Simulation summary

the gas-phase reaction WH6 + H2O → WH5(OH) + H2; r²SCAN-D4//PBE0-D3(BJ) (remark: not checked against measurements); 298 K reaction enthalpy: -152.7 kJ mol⁻¹
gas-phase reaction Al(dmap)(CH3)2 → Al(dmap)(CH3) + CH3, dmap: 1-dimethylamino-2-propoxide; RPBE//PBE0-D3(BJ) (remark: not checked against measurements); ΔHr(T = 298 K): 313.2 kJ mol⁻¹
gas-phase oxidative-addition pathway from IrCl3 + H2 to IrH2Cl3; ωB97M-V//ωB97X-D3(BJ) (remark: this method missed its lab check on transition metals' reaction enthalpies; a species has a lower, rearranged form; strong spin-orbit coupling is left out); ΔHr(T = 298 K): -51.6 kJ mol⁻¹; ΔG_rxn (100 °C, 1 bar): -7.9 kJ mol⁻¹; ΔG_rxn (200 °C, 1 bar): 4.1 kJ mol⁻¹; ΔG_rxn (300 °C, 1 bar): 16.1 kJ mol⁻¹; ΔG_rxn (400 °C, 1 bar): 28.2 kJ mol⁻¹
gas-phase reaction AsH2(NH2) → AsH + NH3; CCSD(T)//PBE0-D3(BJ) (remark: not checked against measurements); 298 K reaction enthalpy: 105.9 kJ mol⁻¹
oxidative addition reaction Rh(Me-amd)(CO)(g) + HCl(g) → RhH(Me-amd)Cl(CO)(g), Me-amd: N,N'-dimethylacetamidinate; PW6B95-D3(BJ)//ωB97X-D3(BJ) (remark: the same calculation in ωB97M-V missed its lab check on transition metals' reaction enthalpies); ΔHr(T = 298 K): -129.7 kJ mol⁻¹
gas-phase reaction CH3CH(CH3)NHCCH → CH3CHNHCCH + CH3; r²SCAN+rVV10//PBE0-D3(BJ) (remark: not checked against measurements); ΔHr(T = 298 K): 313.8 kJ mol⁻¹
gas-phase reaction Al(CH3)3 + Si(OH)(CH3)(OSiH3)2 → Al(OSi(CH3)(OSiH3)2)(CH3)2 + CH4, second reactant: a molecular model of a silanol beside a methyl; surface modeled: a low-k organosilicate; r²SCAN-D4//ωB97X-D3(BJ) (remark: not checked against measurements; the new group bends back onto the metal, which a surface may not allow); ΔHr(T = 298 K): -186.4 kJ mol⁻¹
gas-phase reaction Ge2H6 + H2O → GeH3(OH) + GeH4; ωB97M-V//PBE0-D3(BJ) (remark: not checked against measurements); 298 K reaction enthalpy: 11.4 kJ mol⁻¹; free energy change ΔG for the reaction at 298 K, 1 bar: 11 kJ mol⁻¹; free energy change ΔG for the reaction at 500 K, 1 bar: 11 kJ mol⁻¹; free energy change ΔG for the reaction at 700 K, 1 bar: 11 kJ mol⁻¹
gas-phase reaction SnCl3(StBu) → SnCl3(SH) + Me2C=CH2; ωB97M-V//PBE0-D3(BJ) (remark: not checked against measurements); 298 K reaction enthalpy: 83.2 kJ mol⁻¹; free energy change ΔG for the reaction at 298 K, 1 bar: 26 kJ mol⁻¹; free energy change ΔG for the reaction at 500 K, 1 bar: -15 kJ mol⁻¹; free energy change ΔG for the reaction at 700 K, 1 bar: -55 kJ mol⁻¹
metathesis reaction MoO2Br2 + SiH2I2 → MoO2BrI + SiH2BrI in the gas phase; r²SCAN-D4//ωB97X-D3(BJ) (remark: not checked against measurements); ΔHr(T = 298 K): -5.1 kJ mol⁻¹
gas-phase oxidative-addition pathway from IrCl(CO)2 + SiH2Cl2 to IrH(SiHCl2)Cl(CO)2; ωB97M-V//ωB97X-D3(BJ) (remark: this method missed its lab check on transition metals' reaction enthalpies); ΔHr(T = 298 K): -139.3 kJ mol⁻¹; ΔG_rxn (100 °C, 1 bar): -74.4 kJ mol⁻¹; ΔG_rxn (200 °C, 1 bar): -56.2 kJ mol⁻¹; ΔG_rxn (300 °C, 1 bar): -38.0 kJ mol⁻¹; ΔG_rxn (400 °C, 1 bar): -20.0 kJ mol⁻¹
gas-phase reaction Si(CH3)3(OC(CH3)(CHC(CH3)(O))) → Si(CH3)(OC(CH3)(CHC(CH3)(O))) + C2H6; r²SCAN-D4//PBE0-D3(BJ) (remark: not checked against measurements); ΔHr(T = 298 K): 150.5 kJ mol⁻¹